Formula, Space group, Case, Functional, "Distance from the Be atom to its nearest neighbour, S (charge 0) [Å]", Displacement of the Be atom from the lattice site (charge 0) [Å]
zinc blende ZnS, "F4̄3m, No. 216", beryllium-on-zinc substitution, HSE06 hybrid DFT, 2.16, 0.01